Calculations on a neutral antimony-site vacancy (V_Sb) (site 5 of 8) in AlGaIn2Sb4 (space group Pm) (32 atoms per supercell, pure elements as reference) with PET-OMAD-S+D3(BJ) (machine-learned potential) yield a formation energy of 1.86 eV.
With SCAN, we obtain for a neutral phosphorus interstitial (P_i) in BPTa2 (space group P6_3/mmc) (32 atoms per supercell, pure elements as reference) (remark: doubtful: it includes the strain energy of another functional's geometry) a formation energy of 3.44 eV.
Calculations on a neutral nickel-on-indium antisite defect (Ni_In) (11-fold site) in In4Ni2Sc3 (space group P-6) (27 atoms per supercell, pure elements as reference) with PBEsol (remark: doubtful) yield a formation energy of 0.26 eV.
With r²SCAN+D3(BJ), we obtain for a neutral Sn vacancy (site 2 of 2) in Zr2TiSn2Se10 (space group P3m1) (45-atom cell, from the pure elements) a formation energy of 2.99 eV.
Calculations on a neutral aluminum-on-antimony antisite defect (Al_Sb) (site 1 of 3) in Al3In2Sb5 (space group I-4m2) (30 atoms per supercell, pure elements as reference) with r²SCAN+rVV10 yield a formation energy of 2.81 eV.
Calculations on a neutral V vacancy (11-fold site) in V5Ga3 (space group Fmmm) (32-atom cell, V-rich) with PBEsol yield a formation energy of 1.52 eV.
Calculations on a neutral Zn-on-Cu antisite (site 2 of 3) in Ca2Cu4ZnGe3 (space group P-4m2) (30-atom cell, from the pure elements) with PBEsol yield a formation energy of -0.07 eV.
With MACE-MPA-0 (machine-learned potential), we obtain for a neutral tellurium-on-tin antisite defect (Te_Sn) (site 1 of 2) in PbSn3Te4 (space group Cmmm) (32 atoms per supercell, pure elements as reference) (remark: doubtful) a formation energy of 1.23 eV.
Calculations on a neutral hydrogen interstitial (H_i) in Al3As6GaIn2 (space group P31m) (36 atoms per supercell, pure elements as reference) with r²SCAN+rVV10 (remark: doubtful: it includes the strain energy of another functional's geometry) yield a formation energy of 1.97 eV.
Calculations on a neutral neon interstitial (Ne_i) in Sn3Te4 (space group R-3m) (28-atom supercell, Sn-rich conditions) with HSE06 (remark: doubtful: it includes the strain energy of another functional's geometry) yield a formation energy of 0.68 eV.
Calculations on a neutral indium-site vacancy (V_In) (site 1 of 3) in In3N7Sc2Y2 (space group R3m) (42 atoms per supercell, pure elements as reference) with WC (remark: doubtful: it includes the strain energy of another functional's geometry) yield a formation energy of 5.29 eV.
Calculations on a neutral indium-on-magnesium antisite defect (In_Mg) in Br3InMg (space group Pnma) (40 atoms per supercell, pure elements as reference) with r2SCAN yield a formation energy of 3.02 eV.
Calculations on a neutral arsenic-site vacancy (V_As) (site 4 of 5) in Al7As5GaP3 (space group Pm) (32 atoms per supercell, pure elements as reference) with LDA (remark: doubtful: it includes the strain energy of another functional's geometry) yield a formation energy of 4.08 eV.
Calculations on a neutral Ti vacancy in Zr2TiS6 (space group P-3m1) (36-atom cell, from the pure elements) with BEEF-vdW (remark: doubtful: it includes the strain energy of another functional's geometry) yield a formation energy of 7.06 eV.
With r2SCAN, we obtain for a neutral calcium-site vacancy (V_Ca) in BrCa2N (space group R-3m) (28 atoms per supercell, pure elements as reference) a formation energy of 5.03 eV.
Calculations on a neutral Al vacancy in InAlB2N4 (space group Pmm2) (32-atom cell, from the pure elements) with WC (remark: doubtful: it includes the strain energy of another functional's geometry) yield a formation energy of 5.04 eV.
With TM, we obtain for a neutral hydrogen interstitial (H_i) in GaIr2Ta (space group P4/mmm) (32 atoms per supercell, pure elements as reference) (remark: doubtful: it includes the strain energy of another functional's geometry) a formation energy of 0.15 eV.
With r2SCAN, we obtain for a neutral vanadium-site vacancy (v_V) (site 1 of 4) in RhV15 (space group Pm-3m) (32-atom supercell, Rh-rich conditions) a formation energy of 2.72 eV.
Calculations on a neutral lanthanum interstitial (La_i) in Co2La2Si (space group R-3m) (35 atoms per supercell, pure elements as reference) with r2SCAN yield a formation energy of 1.01 eV.
With r2SCAN, we obtain for a neutral zinc-on-aluminum antisite defect (Zn_Al) (site 3 of 3) in Al4Ca2PdZn3 (space group P-4m2) (30 atoms per supercell, pure elements as reference) a formation energy of 0.28 eV.
Calculations on a neutral cesium-site vacancy (V_Cs) in CsGdS2 (space group R-3m) (28 atoms per supercell, pure elements as reference) with PET-OMat-S (machine-learned potential) yield a formation energy of 2.22 eV.
Calculations on a neutral Sr-on-Cs antisite in Cs2SrMgBi2 (space group P-4m2) (24-atom cell, from the pure elements) with PBEsol yield a formation energy of 0.42 eV.
With r2SCAN, we obtain for a neutral calcium-site vacancy (V_Ca) (next to 12 Ca) in Ca4La (space group R-3m) (35-atom supercell, Ca-rich conditions) a formation energy of 1.17 eV.
With HSE06, we obtain for a neutral tellurium-site vacancy (V_Te) in Ge2La5Te (space group Fmmm) (32 atoms per supercell, pure elements as reference) (remark: doubtful: it includes the strain energy of another functional's geometry) a formation energy of 4.09 eV.
Calculations on a neutral fluorine-site vacancy (V_F) in F6GaY (space group Fm-3m) (32 atoms per supercell, pure elements as reference) with PBEsol yield a formation energy of 5.85 eV.
Calculations on a neutral rhenium-site vacancy (V_Re) (site 3 of 4) in Re8Sc3U (space group P3m1) (36 atoms per supercell, pure elements as reference) with PET-OMat-S (machine-learned potential) yield a formation energy of 2.70 eV.
Calculations on a neutral oxygen interstitial (O_i) in Pb4S3Se (space group Cmmm) (32 atoms per supercell, pure elements as reference) with PBEsol yield a formation energy of -0.36 eV.
With PBEsol, we obtain for a neutral zinc-site vacancy (V_Zn) in Mg7Zn (space group P3m1) (72-atom supercell, Mg-rich conditions) a formation energy of 0.84 eV.
With r2SCAN, we obtain for a neutral Ca vacancy in Ca2Mg5Y (space group I4/mmm) (32-atom cell, from the pure elements) a formation energy of 1.52 eV.
With LDA, we obtain for a neutral sulfur interstitial (S_i) in Pb4S4SeSn (space group Cm) (30 atoms per supercell, pure elements as reference) (remark: doubtful: it includes the strain energy of another functional's geometry) a formation energy of 0.48 eV.
With PBEsol, we obtain for a neutral germanium-site vacancy (V_Ge) (next to 2 Ge, 3 Si and 5 W) in Ge5MoSi5W4 (space group Cm) (30 atoms per supercell, pure elements as reference) a formation energy of 1.92 eV.
With PET-MAD-S 1.6 (machine-learned potential), we obtain for a neutral silver-site vacancy (V_Ag) in AgAlGa3 (space group P6_3mc) (40 atoms per supercell, pure elements as reference) a formation energy of 0.38 eV.